amorphous indium gallium zinc oxide with an atomic ratio of In:Ga:Zn = 4:2:3, Ga atom (with a share of the trapped electrons; neighbours O at 1.87, 1.90 and 1.97 Å; nearest metal In at 2.65 Å; 1.51 Å from the defect) at an O vacancy (charge 0; the missing O was bonded to 1 In and 2 Ga; nearest metals Ga at 1.5 Å, In at 1.7 Å, Ga at 2.9 Å, In at 3.0 Å and Zn at 3.2 Å)
functional: r²SCAN ΔSCF
remark: not checked against measurements; a learned potential made the glass
core-level Ga 2p binding-energy shift (relative to its element's mean in the defect-free film): -0.38 eV

Si$_3$N$_4$ on the polar planes of GaN, Ga atom (bonded to 4 N at 1.94 to 1.95 Å; 5.9 Å into the GaN from the interface at the Ga face (0001) of GaN) in a stack
functional: r²SCAN ΔSCF on HSE06 geometries
remark: atoms' shifts narrowly missed their lab check; one small model of the interface
core-level Ga 2p binding-energy shift (relative to the mean line inside the GaN): -0.01 eV

amorphous InGaZnO4 of low density (4.75 g/cm³), Ga atom (neighbours O at 1.79, 1.82, 1.82 and 1.92 Å; nearest metal Zn at 2.94 Å; 2.55 Å from the defect) at interstitial H (charge +1; as a hydroxyl; nearest metals Ga at 2.6 Å, In at 2.8 Å, Ga at 2.9 Å, Zn at 3.0 Å and Zn at 3.4 Å)
functional: HSE06 ΔSCF on r²SCAN geometries
remark: not checked against measurements; a learned potential made the glass; without the cell's charged background, about 0.2 eV higher per unit of positive charge
core-level Ga 2p binding-energy shift (relative to its element's mean in the defect-free film): 0.54 eV

amorphous SiO$_2$ film on amorphous InGaZnO$_4$, Ga atom (bonded to 4 O at 1.84 to 1.90 Å; 2.0 Å into the amorphous InGaZnO4 from the interface) in a stack
functional: HSE06 ΔSCF
remark: atoms' shifts narrowly missed their lab check; one small model of the interface
core-level Ga 2p binding-energy shift (relative to the mean line inside the amorphous InGaZnO4): -0.20 eV

monoclinic Ga$_2$O$_3$, oxygen vacancy defect adjacent to a germanium atom occupying a gallium lattice site, charge +1, on the O site with 3 Ga at 1.84 to 1.94 Å and the Ga site with 4 O at 1.84 to 1.87 Å, atom: Ga with 3 O at 1.84 to 1.87 Å and 1 Ge at 2.58 Å, 1.7 Å from the defect
functional: r²SCAN ΔSCF
remark: such values missed their lab check, which had only other elements
core-level Ga 2p binding-energy shift (relative to the same site in the perfect crystal): 0.40 eV
core-level Ga 2p binding-energy shift (relative to the mean over Ga's sites in the perfect crystal): 0.44 eV
initial-state part of the Ga 2p shift (relative to the same site in the perfect crystal): 0.83 eV
final-state (screening) part of the Ga 2p shift (relative to the same site in the perfect crystal): -0.43 eV

amorphous In-Ga-Zn oxide (In:Ga:Zn = 1:3:2), Ga atom (neighbours O at 1.87, 1.88 and 1.89 Å; H at 1.56 Å; nearest metal Ga at 2.97 Å; 1.56 Å from the defect) at an O vacancy holding one H (charge +1; as H on metal; the missing O was bonded to 1 In, 1 Ga and 2 Zn; nearest metals Ga at 1.7 Å, Zn at 2.1 Å, Zn at 2.3 Å, In at 2.8 Å and Ga at 3.5 Å)
functional: HSE06 ΔSCF on r²SCAN geometries
remark: not checked against measurements; a learned potential made the glass; without the cell's charged background, about 0.2 eV higher per unit of positive charge
core-level Ga 2p binding-energy shift (relative to its element's mean in the defect-free film): 0.76 eV

SiO$_2$ on the polar planes of GaN, Ga atom (bonded to 3 N at 2.02 to 2.06 Å and 1 Si at 2.62 Å; 1.6 Å from the defect's centre; 0.3 Å into the GaN from the interface at the Ga face (0001) of GaN) at an O vacancy (charge 0; 1.2 Å into the amorphous SiO2 from the interface at the Ga face (0001) of GaN) in a stack
functional: PBEsol ΔSCF on HSE06 geometries
remark: atoms' shifts narrowly missed their lab check; one small model of the interface
core-level Ga 2p binding-energy shift (relative to the mean line inside the GaN without the defect): -0.11 eV
initial-state part of the Ga 2p shift (relative to the mean line inside the GaN without the defect): -0.07 eV
final-state (screening) part of the Ga 2p shift (relative to the mean line inside the GaN without the defect): -0.04 eV

amorphous indium gallium zinc oxide with an atomic ratio of In:Ga:Zn = 1:4:1, Ga atom (neighbours O at 1.83, 1.86 and 1.89 Å; H at 1.56 Å; nearest metal Zn at 2.99 Å; 1.56 Å from the defect) at interstitial H (charge -1; as H on metal; nearest metals Ga at 1.6 Å, Ga at 2.5 Å, In at 2.7 Å, Ga at 2.9 Å and Ga at 3.4 Å)
functional: LAK ΔSCF on r²SCAN geometries
remark: not checked against measurements; a learned potential made the glass; usually not the lowest form at this charge; without the cell's charged background, about 0.2 eV higher per unit of positive charge
core-level Ga 2p binding-energy shift (relative to its element's mean in the defect-free film): -0.39 eV

amorphous In-Ga-Zn oxide (In:Ga:Zn = 3:2:1), Ga atom (neighbours O at 1.81, 1.88, 1.88 and 1.88 Å; nearest metal Ga at 2.92 Å), defect-free, quenched sample 2
functional: LAK ΔSCF on r²SCAN geometries
remark: not checked against measurements; a learned potential made the glass
core-level Ga 2p binding-energy shift (relative to its element's mean in the defect-free film): -0.05 eV

zinc-blende GaP, interstitial hydrogen, charge +1, atom: Ga with 1 H at 1.89 Å and 3 P at 2.30 Å, 1.9 Å from the defect
functional: r²SCAN ΔSCF
remark: such values missed their lab check, which had only other elements
core-level Ga 2p binding-energy shift (relative to the perfect crystal): 0.95 eV
initial-state part of the Ga 2p shift (relative to the perfect crystal): 0.98 eV
final-state (screening) part of the Ga 2p shift (relative to the perfect crystal): -0.03 eV

amorphous indium gallium zinc oxide with an atomic ratio of In:Ga:Zn = 2:3:1, Ga atom (neighbours O at 1.82, 1.83 and 1.88 Å; H at 1.54 Å; nearest metal Ga at 2.95 Å; 1.54 Å from the defect) at an O vacancy holding one H (charge -1; as H on metal; the missing O was bonded to 1 In and 2 Ga; nearest metals Ga at 1.8 Å, Ga at 1.8 Å, In at 2.1 Å, Ga at 3.6 Å and Ga at 3.6 Å)
functional: HSE06 ΔSCF on r²SCAN geometries
remark: not checked against measurements; a learned potential made the glass; it may ionize in a larger cell; metals trap two of the electrons, and in HSE06 such forms are almost never as stable as charge +1; without the cell's charged background, about 0.2 eV higher per unit of positive charge
core-level Ga 2p binding-energy shift (relative to its element's mean in the defect-free film): -0.45 eV

amorphous indium gallium zinc oxide with an atomic ratio of In:Ga:Zn = 1:3:6, Ga atom (neighbours O at 1.82, 1.83, 1.89 and 1.89 Å; nearest metal Zn at 2.89 Å), sample 1, generated by quenching, no defect introduced
functional: r²SCAN ΔSCF
remark: not checked against measurements; a learned potential made the glass
core-level Ga 2p binding-energy shift (relative to its element's mean in the defect-free film): -0.02 eV